Calculated properties

HSE06 predicts that a threefold-coordinated Ga with a dangling bond, bonded to two As and one O, near the interface of Al2O3 on the Ga-terminated GaAs(001) surface (0.8 Å into the GaAs from interface 1, the upper cation-terminated (001) face of GaAs against Al2O3, total charge 0, reaction: Ga-H + HF → Ga-F + H2) (remark: one path at one site in one model; the products have a lower arrangement; not checked against measurements) has an energy of the final state relative to the neutral passivated site alone and HF in the gas of -0.28 eV.
HSE06 predicts that a Si dangling bond (backed by two Si and one Ge, a model of the Pb1 centre) near the interface of Si0.75Ge0.25(001)/SiO2 interface with Si0.75Ge0.25 pseudomorphically strained to Si (1.0 Å into the Si0.75Ge0.25 from interface 1, total charge 0, reaction: Si-H + HF → Si-F + H2) (remark: one path at one site in one model; the products have a lower arrangement; not checked against measurements) has an energy of the final state relative to the neutral passivated site alone and HF in the gas of 0.19 eV.
r2SCAN predicts that an As dangling bond (backed by one Al, one Ga and one In) near the interface of Al2O3 on As-terminated In0.5Ga0.5As(001) (1.0 Å into the In0.5Ga0.5As from interface 2, the lower As-terminated (001) face of In0.5Ga0.5As against Al2O3, total charge 0, reaction: As-H + HF → As-F + H2) (remark: one path at one site in one model; an end point may not be fully relaxed; not checked against measurements) has an energy of the final state relative to the neutral passivated site alone and HF in the gas of 0.77 eV and a reaction energy from separated reactants to separated products of 0.30 eV.